Computed values

Within r2SCAN+rVV10, Mo(CO)6 adsorbed on a full inhibitor layer of acetylacetone (enol) (bound by Hacac → C5H7O2* + ½ H2; 2.7 per nm²) on bare W(110) slab (1.48 nm² cell) (remark: not checked against measurements) is found to have an energy of molecular adsorption, with negative values meaning bound of -0.43 eV. Within HSE06-D3(BJ)//r2SCAN+rVV10, (dimethylamino)trimethylsilane adsorbed on amorphous Si3N4 with 4.3 NH2 and 4.3 NH per nm² (1.16 nm² cell) (remark: not checked against measurements; one patch of a glass that a learned potential made; the slab has a lower form) is found to have an energy of molecular adsorption, with negative values meaning bound of -0.76 eV. Bis(ethylcyclopentadienyl)ruthenium adsorbed on a full inhibitor layer of pivalic acid (bound by tBuCOOH + OH* → C5H9O2* + H2O; 2.8 per nm²), less one molecule per cell, on amorphous SiO2 with 4.1×10¹⁴ OH/cm² (1.45 nm² cell) was studied in HSE06-D3(BJ)//r2SCAN+rVV10 (remark: not checked against measurements; one patch of a glass that a learned potential made; the slab has a lower form), where its energy of molecular adsorption, with negative values meaning bound equals -1.02 eV. Bis(ethylcyclopentadienyl)ruthenium adsorbed on a full inhibitor layer of benzaldehyde (bound by benzaldehyde → C7H5O* + ½ H2; 2.5 per nm²), less one molecule per cell, on bare Ru(0001) slab (1.57 nm² cell) was studied in rev-vdW-DF2//r2SCAN+rVV10 (remark: not checked against measurements), where its energy of molecular adsorption, with negative values meaning bound equals -1.04 eV. Within optB88-vdW//r2SCAN+rVV10, (cyclopentadienyl)tris(dimethylamido)hafnium adsorbed on a full inhibitor layer of ethanethiol (bound by EtSH → C2H5S* + ½ H2; 6.1 per nm²) on bare Cu(111) slab (1.48 nm² cell) (remark: not checked against measurements) is found to have an energy of molecular adsorption, with negative values meaning bound of -0.71 eV. Within optB88-vdW//r2SCAN+rVV10, H2 adsorbed on a full inhibitor layer of 3-hexyne (bound by hexyne + H* → C6H11*; 2.5 per nm²) on amorphous HfO2 with 6.7 OH per nm² (1.19 nm² cell) (remark: r2SCAN+rVV10 missed its lab check on layers' densities and losses; one patch of a glass that a learned potential made) is found to have an energy of molecular adsorption, with negative values meaning bound of -0.11 eV. Bis(ethylcyclopentadienyl)ruthenium adsorbed on a full inhibitor layer of acetylacetone (enol) (bound by Hacac + OH* → C5H7O2* + H2O; 3.1 per nm²), less one molecule per cell, on amorphous Ta2O5 with 4.7 OH per nm² (1.27 nm² cell) was studied in rev-vdW-DF2//r2SCAN+rVV10 (remark: not checked against measurements; one patch of a glass that a learned potential made; the slab has a lower form), where its energy of molecular adsorption, with negative values meaning bound equals -0.97 eV. Bis(ethylcyclopentadienyl)ruthenium adsorbed on a full inhibitor layer of acetylacetone (enol) (bound by Hacac + OH* → C5H7O2* + H2O; 3.6 per nm²), less one molecule per cell, on amorphous Al2O3 with 7.2×10¹⁴ OH/cm² (1.11 nm² cell) was studied in optB88-vdW//r2SCAN+rVV10 (remark: not checked against measurements; one patch of a glass that a learned potential made; the slab has a lower form), where its energy of molecular adsorption, with negative values meaning bound equals -0.95 eV. Trimethylgallium adsorbed on a full inhibitor layer of (dimethylamino)trimethylsilane (bound by SiMe3(NMe2) → SiC5H14N* + ½ H2; 2.0 per nm²) on bare Mo(110) slab (1.54 nm² cell) was studied in optB88-vdW//r2SCAN+rVV10 (remark: not checked against measurements; it binds more strongly between the inhibitors), where its energy of molecular adsorption, with negative values meaning bound equals -0.52 eV.